Computed values

| Crystal | Space group | System | Theory | Remark | Principal ¹⁷O hyperfine value (smallest in size) [MHz] | Principal ¹⁷O hyperfine value (middle in size) [MHz] | Principal ¹⁷O hyperfine value (largest in size) [MHz] | Core-polarization part of the isotropic ¹⁷O hyperfine coupling [MHz] |
|---|---|---|---|---|---|---|---|---|
| α-quartz SiO2 | P3221, no. 154 | Hf atom occupying a Si lattice site next to an O-site vacancy, charge -1, spin 1/2, about C1 symmetry, nucleus: O with 2 Si at 1.61 to 1.62 Å, 3.5 Å from the atom with the most spin | HSE06 | a lower, rearranged state exists | -16.0 | -16.1 | -19.2 | 0.39 |
| monoclinic HfO2 | P21/c, no. 14 | Ru atom occupying a Hf lattice site, charge -1, spin 1/2, about C1 symmetry, nucleus: O with 3 Hf at 2.13 to 2.23 Å and 1 Ru at 2.23 Å, 2.23 Å from the atom with the most spin | HSE06 | - | -3.86 | -4.63 | -10.5 | 0.62 |
| alpha-Al2O3 | R-3c | vacancy of O, charge +1, spin 1/2, about C2 symmetry, nucleus: O with 4 Al at 1.87 to 1.96 Å, 3.25 Å from the atom with the most spin, mean of 2 alike | HSE06 | - | -19.4 | -19.5 | -33.3 | 3.21 |